Simulation summary

In-doped wurtzite GaN with In on 50% of cation sites, stress-free, single Ga24In24N48 special quasirandom structure, lowest-barrier path found without constraints for polarization reversal in 48 formula units by LDA (remark: not checked against measurements) → polarization reversal barrier 102.8 meV per formula unit
beta-gallium oxide, vacancy–magnesium defect pair (V_O–Mg_Ga), charge 0, spin 1/2, on the O site with 3 Ga at a mean 1.91 Å and the Ga site with 6 O at a mean 2.00 Å, about C1 symmetry, nucleus: O with 3 Ga at 1.88 to 2.04 Å and 1 Mg at 2.11 Å, 4.26 Å from the atom with the most spin by r²SCAN on HSE06 geometries (remark: this charge is never the stable one; in a test radical the isotropic part was over 25% off the all-electron value) → isotropic hyperfine interaction with the oxygen-17 nucleus -16.4 MHz, ¹⁷O dipolar hyperfine coupling T (A∥ = a_iso + 2T) -1.72 MHz
V_O near the SiO2/Si0.75Ge0.25(001) interface, Si0.75Ge0.25 strained to Si, a-SiO2, distance to interface 2: 5.6 Å, site coordination: 2 Si, E_F = E_VBM(Si0.75Ge0.25), reference: O2 molecule by HISS (remark: one site in one model; not checked against measurements) → ΔE_f, charge state 0 6.13 eV
wurtzite-type GaN containing Hf at 18.8% of cation sites and charge-balancing cation vacancies at 6.25% of cation sites, 0 GPa, Ga36Hf9N48 quasirandom supercell, single configuration by HSE06 (remark: the same calculation in r2SCAN+rVV10 missed its lab check) → ε_∞,⊥ 5.34, high-frequency relative permittivity ε_∞ along c 5.50
gaseous Mo(thd)3, thd: 2,2,6,6-tetramethyl-3,5-heptanedionato by PBE0-D3(BJ) → coordination bond length Mo-O, central atom to ligand 2.058 Å, IAO charge on the central Mo 1.43 e, net atomic charge of the central molybdenum atom by Bader partitioning 2.12 e
clean Si0.75Ge0.25(001)-2×1, band of the bend of SiH bonded to Ge and two Si (2 modes per cell) at the reacting site after the step GeH4(g) → GeH3* + H* (at the two atoms of one dimer (bare Si and bare Si)), cell area 2.4 nm² by PBEsol (remark: not checked against measurements; the product may have lower forms; rough, from few k-points) → sum of the two in-plane components of the infrared intensity per cell 540 km/mol
an extra Cu atom in amorphous Hf41Si11N48, relaxed from the largest voids, mean over sites by RPBE on r²SCAN geometries (remark: the same calculation in r2SCAN missed its lab check; a learned potential made the glass; other atoms move most in some hops; some hops don't start from their lowest state; single hops understate the barrier to diffusion) → lowest barrier for a single hop 0.74 eV, solution energy at the saddle point of the lowest-barrier hop, relative to bulk Cu 1.43 eV
diffusion of the Al vacancy in bulk CoAl by r2SCAN (remark: this method missed its lab check; the host has moments that may be an artifact; not relaxed in its magnetic state; a lower path may exist) → migration energy 3.09 eV
β-Si3N4(0001) (NH2: 6.0 nm⁻², NH: 6.0 nm⁻²), band of the Si-N stretch of NH2 bonded to Si (mixed with the motion of the slab's own bonds; 3 modes per cell) at the reacting site before the step N-H* + Hf(NEtMe)4 → N-Hf(NEtMe)3* + HNEtMe, cell area 1.5 nm² by r²SCAN+rVV10 (remark: not checked against measurements) → integrated IR absorption intensity per cell, polarised along the surface normal 61 km/mol
HfO2 (polar orthorhombic Pca2₁) doped with B on 6.25% of the cation sublattice and charge-balanced by vacancies on 1.56% of O sites, zero external stress, one Hf30B2O63 SQS supercell, one domain, index 1 for the long axis and 3 for the polar axis, pointing along P relative to fluorite by PBEsol (remark: not checked against measurements) → stress-form piezoelectric constant (e33) -1.16 C/m2, stress-form piezoelectric constant (e31) -1.38 C/m2, stress-form piezoelectric constant (e32) -1.23 C/m2, stress-form piezoelectric constant (e15) -0.12 C/m2, stress-form piezoelectric constant (e24) 0.52 C/m2
isolated neutral Sc–Ta diatomic system, collision: head-on, energy: CM frame, electronic state: lowest found by scalar-relativistic Hartree-Fock (remark: not checked against measurements; lacks spin-orbit coupling, which matters here) → r_min(E = 3 eV) 1.991 Å, r_min(E = 10 eV) 1.630 Å, r_min(E = 30 eV) 1.365 Å, r_min(E = 100 eV) 1.080 Å
splitting of adsorbed MoCl into molybdenum and chlorine adatoms on the (321) face of molybdenum already covered with 16.2 silicon atoms per square nanometer, surface cell area 1.11 nm² by r²SCAN+rVV10//rev-vdW-DF2 (remark: the same calculation in rev-vdW-DF2 missed its lab check on clean surfaces' barriers; the surface itself rearranges; the layer rearranges into a higher form than its reference, and a lower one may exist) → E_TS − E(separately adsorbed products) 0.31 eV
V_O + N near the interface of a-Al2O3 on bixbyite In2O3(001), 1.9 Å from interface 1 on the amorphous Al2O3 side by HSE06 (remark: one site in one model) → spin-only total magnetic moment of the supercell, charge state 0 1 μB, nearest-neighbor distance of the N atom, to Al, charge state 0 1.872 Å, IAO atomic charge of N for the defect in charge state 0 -0.75 e, largest atomic Hirshfeld spin population, on N, charge state 0 0.75 μB
Ta (tantalum) (Im-3m), free-standing 0.65 nm diameter [100] nanowire, 6-atom repeat unit, axial transport at 300 K by RPBE on rescaled r²SCAN geometries (remark: not checked against measurements) → ballistic conductance at -0.2 eV relative to the Fermi level 6.06 G₀, ballistic conductance at -0.1 eV relative to the Fermi level 7.14 G₀, ballistic conductance at +0.1 eV relative to the Fermi level 7.73 G₀, ballistic conductance at +0.2 eV relative to the Fermi level 8.45 G₀
gaseous MeCp, name: methylcyclopentadienyl radical by ωB97M-V//ωB97X-D3(BJ) → adiabatic EA 1.60 eV
oxygen interstitial in the subsurface region of Rh(111), O areal density 1.8 nm⁻², energetically preferred site in the top 2.15 Å of the solid by rev-vdW-DF2 → O vibrational frequency (lowest of three modes, frozen lattice) 510 cm-1, intermediate frequency among the three frozen-host vibrational modes of the oxygen atom 510 cm-1, frozen-host frequency of the hardest of the three vibrational modes of the oxygen atom 634 cm-1